Simulation summary

NbHf$_{5}$ (space group Pmm2), on the lattice of Ti5Nb; DFT (PBE); density of states within about 0.2 eV of the Fermi level 0.896 states/eV per atom
corundum-type titanium(III) oxide, +2% biaxial strain in the (10-10) plane; PW91 (remark: doubtful); density of states within about 0.2 eV of the Fermi level 0.473 states/eV per atom
aluminum (Al) (space group Fm$\bar{3}$m), at 1.5 GPa; DFT (PBE); density of states within about 0.2 eV of the Fermi level 0.382 states/eV per atom; mean Fermi velocity 14.90 10⁵ m/s
ReNbS$_{2}$Se$_{2}$ (space group P3m1); optB88-vdW; density of states within about 0.2 eV of the Fermi level 0.783 states/eV per atom
MgCuO2 (magnesium copper oxide) (space group R-3m, rhombohedral); PBE+U; density of states within about 0.2 eV of the Fermi level 0.753 states/eV per atom; mean Fermi velocity 1.431 10⁵ m/s; spin polarisation near the Fermi level -100 %; largest spin moment on one atom 0.587 μB
Si$_{4}$Ge$_{3}$C (space group P$\bar{4}$3m), +2% uniaxial strain along [111]; SCAN; density of states within about 0.2 eV of the Fermi level 0.043 states/eV per atom
CoRuSi$_{4}$ (space group R$\bar{3}$m), at 1.5 GPa; WC; density of states within about 0.2 eV of the Fermi level 0.298 states/eV per atom
WC-type TaC (space group P-6m2); DFT (PBE); density of states within about 0.2 eV of the Fermi level 0.842 states/eV per atom; mean Fermi velocity 3.615 10⁵ m/s
L12 trinickel silicide; DFT (PBE) (remark: doubtful); density of states within about 0.2 eV of the Fermi level 0.461 states/eV per atom
rhombohedral bismuth; DFT (PBEsol) (remark: doubtful: the k-mesh, or the interpolation on it, may be too coarse); density of states within about 0.2 eV of the Fermi level 0.046 states/eV per atom
Sn$_{2}$MgCa (space group P4/mmm), on the lattice of CaZnSn2; DFT (PBE); density of states within about 0.2 eV of the Fermi level 0.417 states/eV per atom
PtIrGeSi (space group Pmn21); DFT (r2SCAN); density of states within about 0.2 eV of the Fermi level 0.136 states/eV per atom
TaSe2, sheet, -2% biaxial strain in its plane; PBE+SOC; density of states within about 0.2 eV of the Fermi level 0.737 states/eV per atom
vanadium disulfide (VS$_{2}$), 2D form; DFT (r2SCAN) (remark: doubtful: a missing or small moment may come from starting with too little spin, or none); density of states within about 0.2 eV of the Fermi level 0.774 states/eV per atom
SrNb2C2 (space group P2/m), +2% biaxial strain in the (010) plane; TPSS; density of states within about 0.2 eV of the Fermi level 0.642 states/eV per atom
BaLi2 (space group P6/mmm); DFT (r2SCAN); density of states within about 0.2 eV of the Fermi level 0.709 states/eV per atom; mean Fermi velocity 4.690 10⁵ m/s
HfSnTe4, atomically thin sheet; DFT (PBEsol); density of states within about 0.2 eV of the Fermi level 0.315 states/eV per atom
InGaSb2 (space group Pmmn), at 2 GPa; DFT (PBEsol); density of states within about 0.2 eV of the Fermi level 0.454 states/eV per atom
PtWSe4 (space group P2/m), at 2 GPa; rev-vdW-DF2; density of states within about 0.2 eV of the Fermi level 0.547 states/eV per atom
Li2Ga (space group Cmcm), +0.5% biaxial strain in the (010) plane; DFT (r2SCAN); density of states within about 0.2 eV of the Fermi level 0.213 states/eV per atom; energy relative to the unstrained cell 0.013 meV/atom; mean in-plane stress, positive in tension 0.386 GPa
SnGeIn$_{2}$Te$_{5}$ (space group R3m), on the lattice of SnGeBi2Te5; rev-vdW-DF2; density of states within about 0.2 eV of the Fermi level 0.341 states/eV per atom
ReMoS$_{2}$Se$_{2}$, 2D form, -0.75% biaxial strain in its plane; PBE+SOC; density of states within about 0.2 eV of the Fermi level 0.455 states/eV per atom
HgAu (space group P6$_{3}$/mmc), on the lattice of AuSn; DFT (r2SCAN); density of states within about 0.2 eV of the Fermi level 0.228 states/eV per atom; mean Fermi velocity 12.01 10⁵ m/s
RuTiCa$_{2}$O$_{6}$ (space group P4/mmm); DFT (PBE); density of states within about 0.2 eV of the Fermi level 0.337 states/eV per atom; spin polarisation near the Fermi level 24.45 %
PbSiGe$_{2}$ (space group P3m1); DFT-LDA; density of states within about 0.2 eV of the Fermi level 0.162 states/eV per atom
Zr2NbN3 (space group P-3m1), +2% biaxial strain in the (0001) plane, other dimensions held; DFT (PBEsol); density of states within about 0.2 eV of the Fermi level 0.387 states/eV per atom; mean in-plane stress, positive in tension 11.92 GPa
NbTe2, sheet, +1.2% biaxial strain in its plane; rSCAN; density of states within about 0.2 eV of the Fermi level 0.970 states/eV per atom; energy relative to the unstrained cell 2.531 meV/atom; mean in-plane stress, positive in tension 1.073 N/m
Ni$_{4}$PdPtCo$_{2}$ (space group Pmmm); DFT (PBE); density of states within about 0.2 eV of the Fermi level 1.412 states/eV per atom; spin polarisation near the Fermi level -76.61 %; largest spin moment on one atom 1.799 μB
MoSnSe4, sheet; WC; density of states within about 0.2 eV of the Fermi level 0.553 states/eV per atom
SnTiRu (space group P6$_{3}$/mmc); DFT (r2SCAN); density of states within about 0.2 eV of the Fermi level 0.627 states/eV per atom
HfPtSe2Te2 (space group P2/m); r²SCAN+D3(BJ); density of states within about 0.2 eV of the Fermi level 0.143 states/eV per atom
Tl$_{2}$Co$_{3}$CrSe$_{4}$ (space group P$\bar{4}$m2), +1.2% shear strain between [110] and [001]; DFT-LDA (remark: doubtful); density of states within about 0.2 eV of the Fermi level 0.527 states/eV per atom; spin polarisation near the Fermi level 39.42 %; largest spin moment on one atom 2.538 μB